Computed values

With PBEsol, we obtain for WC-type NNb (+2% biaxial strain in the (0001) plane, other dimensions held) a lowest optical phonon at the zone centre (negative if imaginary) of 492.7 cm⁻¹.
With PET-OMat-S (machine-learned potential), we obtain for ordered Zr0.5Ti0.5Si in P21/m, no. 11 (-1% biaxial strain in the (100) plane) a volume of 16.2 Å³/atom.
Calculations on ordered Cd0.8Zn0.2Te in Cm, no. 8 (-1.5% biaxial strain in the (001) plane) with HSE06@PBE yield a calculated smallest direct gap of 1.575 eV. Experiment gives Cd0.8Zn0.2Te (alloy, F-43m) an optical gap of 1.57 eV (300 K, transmission cut-on energy, optical transmission).
With rev-vdW-DF2, we obtain for HfSSe in P3m1, no. 156 a hole mass (harmonic mean over directions) of 0.286 m_e, a shear modulus (Hill average) of 25.80 GPa, a Young's modulus (Hill average) of 62.61 GPa, an elastic constant C11 of 130.3 GPa and an elastic constant C12 of 25.52 GPa.
With PBE+D3, we obtain for AlGa3O6 in R3 (+1% biaxial strain in the (0001) plane) a volume of 9.8 Å³/atom.
Calculations on BiSb4Tl5 in I-4m2, no. 119 with PET-OMAD-S (machine-learned potential) yield a volume of 37.3 Å³/atom.
Calculations on alpha-quartz O2Si in P3121, no. 152 (-0.75% biaxial strain in the (0001) plane) with r²SCAN (remark: doubtful) yield a hole mass (harmonic mean over directions) of 3.382 m_e.
With AM05, we obtain for a free-standing 2D crystal of ordered W0.5Mo0.5S2 (+1% uniaxial strain along a shortest lattice vector) a calculated band gap of 1.78 eV.
Calculations on Fe3Ni2 in C2/m with SevenNet-0 (machine-learned potential) yield a lowest optical phonon at the zone centre (negative if imaginary) of 83.06 cm⁻¹.
With MACE-MPA-0+D3(BJ) (machine-learned potential), we obtain for BiS3Sb in R3m, no. 160 (-3% uniaxial strain along [1-100]) a volume of 24.6 Å³/atom.
With r²SCAN, we obtain for ZnAl2Se4 in I-4 (-3% uniaxial strain along [001]) a hole mass (harmonic mean over directions) of 0.508 m_e, an energy relative to the unstrained cell of 2.905 meV/atom and a uniaxial stress, positive in tension of -1.232 GPa.
Calculations on CuH in P63mc, no. 186 with PBEsol yield a calculated smallest direct gap of 1.416 eV.
With PBE+U, we obtain for Cu2F5Fe in C2/c, no. 15 a lattice constant a of 10.76 Å, a lattice constant b of 5.361 Å, a lattice constant c of 7.398 Å and a β of the conventional cell of 108.2 °.
With PBE+U, we obtain for FeGeNa2O4 in Pmn21, no. 31 a lattice constant a of 6.608 Å, a lattice constant b of 6.193 Å and a lattice constant c of 5.530 Å.
Calculations on Ag2Co3Lu in P6/mmm, no. 191 with PBE (remark: doubtful: it includes the strain energy of another functional's geometry) yield an energy of formation of 0.13 eV/atom.
Calculations on Co4NiPtCu2 in P2/m with PBEsol yield a calculated band gap of 0.00 eV.
With PBE, we obtain for Fe2O14P4Sr in P-1, no. 2 (spins alternating (001) planes) a net moment of 0.00 μB/atom.
With PBE, we obtain for N2SSn2 in P63/mmc, no. 194 an energy of formation of 0.26 eV/atom.
With rev-vdW-DF2, we obtain for InAlSeTe in P3m1 (+1.6% biaxial strain in the (0001) plane) a lattice constant a of 4.121 Å, a lattice constant c of 16.95 Å, a density of 4.642 g/cm³, a mean distance to the nearest neighbour of 2.675 Å, a shortest distance from Se to its first shell of neighbours of 2.581 Å and a longest distance from Se to its first shell of neighbours of 2.693 Å.
With revPBE, we obtain for NTi (-1.5% uniaxial strain along [001]) a density of states within about 0.2 eV of the Fermi level of 0.400 states/eV per atom and a mean Fermi velocity of 7.342 10⁵ m/s.
Calculations on Hf3O8Sn in P-4m2, no. 115 with PBEsol yield a lowest optical phonon at the zone centre (negative if imaginary) of -51.12 cm⁻¹, a mean electronic relative permittivity of 5.168, a long-wavelength refractive index (mean over directions) of 2.273 and a birefringence (extraordinary less ordinary index) of -0.089.
Calculations on ZnPbO2 in P4mm with HSE06@PBE yield a calculated smallest direct gap of 1.946 eV.
Calculations on a free-standing 2D crystal of BrGeI (+1% biaxial strain in its plane) with PBEsol yield an energy relative to the unstrained cell of 0.865 meV/atom and a mean in-plane stress, positive in tension of 0.321 N/m.
With PBE, we obtain for CMo3N3Ti in P3m1, no. 156 (-0.75% biaxial strain in the (11-20) plane) a density of states within about 0.4 eV of the Fermi level of 0.453 states/eV per atom, an energy relative to the unstrained cell of 2.576 meV/atom and a mean in-plane stress, positive in tension of -5.291 GPa.
With PBE, we obtain for MnO6PtSr2 in P4/mmm, no. 123 a calculated band gap of 0.00 eV.
With PBE, we obtain for CaMoO6Sr2 in Fm-3m, no. 225 (at 3 GPa) a lowest optical phonon at the zone centre (negative if imaginary) of -186.1 cm⁻¹.
With LAK, we obtain for AlCoIrTi in Pmmm, no. 47 a density of states within about 0.2 eV of the Fermi level of 0.295 states/eV per atom, a mean Fermi velocity of 4.139 10⁵ m/s, a spin polarisation near the Fermi level of 93.15 % and a largest spin moment on one atom of 1.399 μB.
Calculations on BrClI2In4 in Cm, no. 8 (at 1.5 GPa) with PBEsol yield a lattice constant a of 14.99 Å, a lattice constant b of 4.451 Å, a lattice constant c of 8.982 Å, a density of 5.697 g/cm³, a mean distance to the nearest neighbour of 3.033 Å and a shortest distance from In to its first shell of neighbours of 2.914 Å.
With PET-MAD-S 1.6 (machine-learned potential), we obtain for Al2NP in P3m1, no. 156 (+1% biaxial strain in the (0001) plane) a lowest optical phonon at the zone centre (negative if imaginary) of 170.7 cm⁻¹.
Calculations on ReSSe in R3m, no. 160 with rev-vdW-DF2 yield a volume of 18.7 Å³/atom.
With MACE-MPA-0 (machine-learned potential), we obtain for antifluorite Be2C a lowest optical phonon at the zone centre (negative if imaginary) of 567.9 cm⁻¹.
With PBE, we obtain for ordered Mg0.5Zn0.5O in R-3m, no. 166 a density of 5.108 g/cm³ and a mean distance to the nearest neighbour of 2.134 Å.